Simulation summary

* MnZr2TaO8 (C2/m): r²SCAN+U per-atom electron population of the occupied O(2p) states 4.9, occupied O 2p band center relative to the valence band maximum -2.90 eV
* V5Mn4Rh (P4/mmm): r2SCAN per-atom electron population of the occupied V(3d) states 3.9, normalized first moment of the occupied V 3d projected density of states about EF -2.06 eV, per-atom electron population of the occupied Mn(3d) states 5.8, normalized first moment of the occupied Mn 3d projected density of states about EF -2.58 eV, per-atom electron population of the occupied Rh(4d) states 8.3, normalized first moment of the occupied Rh 4d projected density of states about EF -3.58 eV
* BaPd2In9 (P6/mmm): r2SCAN per-atom electron population of the occupied Ba(5p) states 6.0, normalized first moment of the occupied Ba 5p projected density of states about EF -14.89 eV, per-atom electron population of the occupied Pd(4d) states 9.3, normalized first moment of the occupied Pd 4d projected density of states about EF -3.97 eV, per-atom electron population of the occupied In(5s) states 1.2, normalized first moment of the occupied In 5s projected density of states about EF -5.52 eV
* CdSnGeAsP (P1): r2SCAN per-atom electron population of the occupied Cd(4d) states 10, normalized first moment of the occupied Cd 4d projected density of states about EF -9.35 eV, per-atom electron population of the occupied Sn(5s) states 1.5, normalized first moment of the occupied Sn 5s projected density of states about EF -7.35 eV, per-atom electron population of the occupied Sn(5p) states 2.4, normalized first moment of the occupied Sn 5p projected density of states about EF -3.78 eV